Computed values

bare Mo(110) vs. a-Ta2O5 (4.7 OH/nm²), initial uptake of MoCl5 after the inhibitor aniline (100 Pa; a full layer wherever it stays), precursor at 10 Pa by transition-state theory on optB88-vdW//r²SCAN+rVV10 (no better than guessing on published processes) (remark: r2SCAN+rVV10 missed its lab check on sticking probabilities; first steps on ideal surfaces, not a film's selectivity; one patch of a glass that a learned potential made; the limits are for a further step that takes 1 s or no time; the slab has a lower form; this approach missed its lab check on selectivity; uptake on Ta2O5 is rough) -> lower limit of the common logarithm of the Mo(110)-to-Ta2O5 uptake-rate ratio at 250 °C 2.6, lower limit of the common logarithm of the Mo(110)-to-Ta2O5 uptake-rate ratio at 400 °C 1.5, lower limit of the common logarithm of the Mo(110)-to-Ta2O5 uptake-rate ratio at 550 °C 1.0, upper limit of the log10 uptake-rate ratio Mo(110)/Ta2O5 at 250 °C 12.9, upper limit of the log10 uptake-rate ratio Mo(110)/Ta2O5 at 400 °C 13.8, upper limit of the log10 uptake-rate ratio Mo(110)/Ta2O5 at 550 °C 12.4
NH3-assisted hydrolysis of the Si–O bond in the SiO2 cluster model Si(OH)2F-OSi(OH)3 in aqueous solution, 3 further explicit waters, etchant at 1 mol/L, associative path by ωB97M-V/SMD//B3LYP-D4 (remark: this method missed its lab check) -> electronic complexation energy (reactant complex minus separated reactants) -86.2 kJ/mol, electronic energy of the first transition state (Si-O bond formation) relative to the separated reactants -53.6 kJ/mol, electronic energy of INT1 (adduct) relative to the isolated reactants -56.7 kJ/mol, electronic energy change from the isolated reactants to transition state 2 (2 transfers of hydrogen) -45.5 kJ/mol, electronic energy of the second intermediate (adduct) relative to the isolated reactants -92.7 kJ/mol, electronic energy of the silicon–oxygen bond cleavage transition state (TS3) referenced to the infinitely separated reactants -53.5 kJ/mol